Computed values

At the DFT-r2SCAN level, an O atom (bonded to 2 Ga and 1 Zn; 3.11 Å from the defect) at an O vacancy holding two H (charge +2; as one H on metal and a hydroxyl; the missing O was bonded to 2 In and 1 Zn; nearest metals In at 2.0 Å, Zn at 2.5 Å, Zn at 2.8 Å, Zn at 3.7 Å and Ga at 4.0 Å) in amorphous InGaZnO4 with a low mass density of 4.75 g cm⁻³ (remark: not checked against measurements; a learned potential made the glass; includes a lasting rearrangement of the glass; without the cell's charged background, about 0.2 eV higher per unit of positive charge; with the core hole its sign may differ) shows an initial-state O 1s binding-energy shift (relative to its element's mean in the defect-free film) of -0.07 eV and an initial-state O 1s binding-energy shift (relative to the same atom without the defect) of 0.20 eV.